{"compound": "Y3Au3Bi4", "space_group": "I-43d, no. 220", "system": "C dopant on a Bi site", "method": "r2SCAN+rVV10 with HSE06 band edges", "transition level above valence band (+1/0) [eV]": 0.21, "transition level below conduction band (+1/0) [eV]": 0.53, "transition level above valence band (0/-1) [eV]": 0.28, "transition level below conduction band (0/-1) [eV]": 0.47}
{"compound": "Nb0.5Cr0.5B2", "space_group": "P6/mmm", "system": "random alloy", "method": "r2SCAN meta-GGA", "mean nearest neighbour distances (Nb–B) [Å]": 2.41, "mean nearest neighbour distances (Cr–B) [Å]": 2.38}
{"compound": "MnSc2S4", "space_group": "Fd-3m, no. 227", "expt.": "density 3.03 g/cm³ (spinel)", "method": "r2SCAN meta-GGA", "energy above hull [meV/atom]": 0.0, "cohesive energy [eV/atom]": 5.20, "density [g/cm³]": 3.04}
{"compound": "antifluorite Mg2Ge", "space_group": "Fm-3m, no. 225", "system": "Mg interstitial, Δμ at the growth limit of lowest defect ΔHf", "method": "r2SCAN with HSE06 band edges", "remark": "further charges may be stable", "formation energy with Fermi level at valence band top (charge +2) [eV]": 0.64, "formation energy with Fermi level at valence band top (charge +1) [eV]": 1.11, "formation energy with Fermi level at valence band top (charge 0) [eV]": 1.61}
{"compound": "SrZrP2", "space_group": "R-3m, no. 166", "system": "(10-14)-oriented surface, P termination above SrZr", "method": "r2SCAN meta-GGA", "outer atoms move out from slab middle (P) [Å]": 0.01}
{"compound": "SrEuI2F2", "space_group": "P4mm, no. 99", "method": "r2SCAN+rVV10", "net moment [μB per atom]": 1.2}
{"compound": "C14 NbMn2", "system": "(10-10)-oriented surface, Mn termination above 2 Nb", "method": "r2SCAN meta-GGA", "moment within spheres of topmost atoms (Mn) [μB]": 3.95}
{"compound": "ZnMo2O4", "space_group": "Fd-3m, no. 227", "system": "(110)-oriented surface, half a plane of MoO2 termination above ZnMoO2, MoO2 and ZnMoO2, from the bulk band edges", "method": "r2SCAN+U", "electron affinity [eV]": 2.3}
{"compound": "benitoite-type BaSnSi3O9", "system": "Si-site vacancy", "method": "r2SCAN with HSE06 band edges", "zero phonon line (hole capture at charge -2) [eV]": 3.09, "relaxation energy (hole capture at charge -2) [eV]": 1.39, "mean phonon energy (hole capture at charge -2) [meV]": 38, "lower bound on the Huang Rhys factor (hole capture at charge -2)": 36.4, "classical barrier to nonradiative capture (hole capture at charge -2) [eV]": 0.51, "emission peak if radiative (hole capture at charge -2) [eV]": 1.69}
{"compound": "KCdCl3", "space_group": "Pnma, no. 62", "system": "(001)-oriented surface, Cl termination above Cd", "method": "r2SCAN+rVV10", "filled surface states above valence top [eV]": 0.45, "tensile surface stress averaged over directions [N/m]": 0.0}
{"compound": "Ca2V2O7(O2)", "space_group": "C2/c, no. 15", "system": "(11-1)-oriented surface, Ca termination above 2 O, from the bulk band edges", "method": "HSE06 hybrid DFT", "ionization potential [eV]": 6.7}
{"compound": "Cs2Ge2Se5", "space_group": "C2/c", "system": "(100) surface, ending in Se over Se and Cs, from the bulk band edges", "method": "r2SCAN+rVV10", "ionization potential [eV]": 5.2}
{"compound": "Li15Nb16O48", "space_group": "R3, no. 146", "method": "r2SCAN meta-GGA", "theoretical whole band gap of the insulating spin [eV]": 4.00}
{"compound": "wurtzite ZnO", "space_group": "P63mc", "system": "F on O's site next to N on O's site", "method": "HSE06 hybrid DFT", "transition level above valence band (+1/0) [eV]": 0.95, "transition level below conduction band (+1/0) [eV]": 1.58}
{"compound": "In3VO6", "space_group": "R-3, no. 148", "system": "(21-34)-oriented surface, InO termination above InO and O", "method": "r2SCAN meta-GGA", "moment within spheres of topmost atoms (V) [μB]": 0.93}
{"compound": "beta-YAl3", "space_group": "R-3m", "system": "(0001) surface, ending in Y over 3 Al", "method": "r2SCAN meta-GGA", "work function [eV]": 4.0}
{"compound": "BaPd(PO4)2", "space_group": "C2/m, no. 12", "system": "Pd-site vacancy", "method": "r2SCAN with HSE06 band edges", "transition level above valence band (-2/-3) [eV]": 2.50, "transition level below conduction band (-2/-3) [eV]": 0.10}
{"compound": "Ba3IrO6", "space_group": "C2/m", "system": "(001) surface, ending in half a plane of Ba over O", "method": "r2SCAN meta-GGA", "moment within spheres of topmost atoms (Ir) [μB]": 1.10}
{"compound": "K3As", "space_group": "P63/mmc", "system": "(10-10) surface, ending in half a plane of K over K2As", "method": "r2SCAN+rVV10", "theoretical gap at face [eV]": 0.50}
{"compound": "Al2Si2O7", "space_group": "C2/c, no. 15", "system": "Ti dopant on an Al site", "method": "r2SCAN with HSE06 band edges", "zero phonon line (hole capture at charge 0) [eV]": 3.67, "relaxation energy (hole capture at charge 0) [eV]": 1.10, "mean phonon energy (hole capture at charge 0) [meV]": 97, "lower bound on the Huang Rhys factor (hole capture at charge 0)": 11.3, "classical barrier to nonradiative capture (hole capture at charge 0) [eV]": 1.49, "emission peak if radiative (hole capture at charge 0) [eV]": 2.57}
{"compound": "Sr2ZnBiN", "space_group": "P21/m, no. 11", "system": "(001)-oriented surface, Sr termination above Bi", "method": "r2SCAN+rVV10", "surface energy [J/m²]": 0.7}
{"compound": "olivine-type Tm2ZnS4", "system": "(001)-oriented surface, Zn termination above half a plane of S, S and 4 Tm, from the bulk band edges", "method": "HSE06 hybrid DFT", "remark": "4f levels left out", "electron affinity [eV]": 3.3}
{"compound": "BaNi(SO4)2", "space_group": "C2/m", "system": "(110) surface, ending in O over S, O and 2 O, from the bulk band edges", "method": "r2SCAN+U", "ionization potential [eV]": 9.1}
{"compound": "InBr3", "space_group": "R-3", "system": "Br vacancy", "method": "r2SCAN+rVV10 with HSE06 band edges", "emission width at 300 K (hole capture at charge -1) [eV]": 0.54}
{"compound": "Mn2SnS4", "space_group": "Cmmm, no. 65", "system": "(010)-oriented surface, half a plane of SnS2 termination above Mn2S2, from the bulk band edges", "method": "r2SCAN meta-GGA", "electron affinity [eV]": 5.0}
{"compound": "CrNiP", "space_group": "Pnma", "system": "dilute Si solute", "method": "r2SCAN meta-GGA", "remark": "it replaces P; with a chemical potential of -1.84 eV for the replaced atom", "heat of solution from its element [eV]": -1.24}
{"compound": "Y2Si4CN6", "space_group": "P21/c, no. 14", "system": "(001)-oriented surface, half a plane of N termination above N, from the bulk band edges", "method": "HSE06 hybrid DFT", "ionization potential [eV]": 5.8}
{"compound": "Na2VO(P2O7)", "space_group": "P21/c, no. 14", "system": "(110)-oriented surface, O termination above O and O, from the bulk band edges", "method": "r2SCAN+U", "electron affinity [eV]": 4.8}
{"compound": "wurtzite GaN", "system": "Sc dopant on a Ga site complexed with a Ga interstitial", "method": "HSE06 hybrid DFT", "remark": "the host may rearrange around Sc_Ga–Ga_i(-1)", "binding energy (positive if they attract) (Fermi level at the conduction band's bottom) [eV]": 0.80}
{"compound": "SrZn2Sb2", "space_group": "P-3m1, no. 164", "system": "Zn-on-Sb antisite", "method": "r2SCAN+rVV10 with HSE06 band edges", "unpaired electrons (charge +1)": 0.00, "unpaired electrons (charge 0)": 1}
{"compound": "hexagonal BN", "system": "Al dopant on a B site complexed with an Al dopant on a B site", "method": "PBE0", "remark": "Al_B–Al_B(-1) has rearranged away from the named sites", "binding energy (positive if they attract) (Al_B(-1) + Al_B(0) → Al_B–Al_B(-1)) [eV]": 1.21}
{"compound": "CaPd2Ge2", "space_group": "I4/mmm, no. 139", "system": "neutral Ca-site vacancy, Ca-rich conditions", "method": "r2SCAN meta-GGA", "unrelaxed formation energy [eV]": 3.51, "change of net moment [μB]": 0.0}